Calculated properties

Sn2KGe3 (space group C2/m) / DFT (r2SCAN) / shear modulus: 25 GPa / elastic modulus: 62 GPa
NaHfO5As (space group Pna2_1) / DFT (r2SCAN) / shear modulus: 40 GPa / elastic modulus: 88 GPa
Ta4Mn4La5Sr3O24 (space group P1) / DFT (r2SCAN) / shear modulus: 63 GPa / elastic modulus: 166 GPa
HfMo6S8 (space group R-3) / DFT (r2SCAN) / shear modulus: 52 GPa / elastic modulus: 137 GPa